Crystal & System & Functional & Remark & Cation Bader charge averaged over cation layer 7 (layer 1 at the positive polar face) [e] & Cation Bader charge averaged over cation layer 8 (layer 1 at the positive polar face) [e] \\
\hline
a free-standing (011) film of 8 cation layers cut from polar orthorhombic (Pca21) HfO2 & polar axis c, with 1 × (F⁻ added on the positive face and O replaced by F on the negative face) per 37 Å² cell & r2SCAN+rVV10 & not checked against measurements & 2.68 & 2.61 \\
free-standing (101) slab of polar orthorhombic (Pca21) Hf$_{0.5}$Zr$_{0.5}$O$_{2}$ with 8 cation layers & c-axis polarization, plane-by-plane Hf/Zr alternation, top and bottom each with 1 × (2 F in place of one O) per 37 Å² cell & r2SCAN+rVV10 & not checked against measurements; it may have no barrier to the lower form; only metastable & 2.66 & 2.68 \\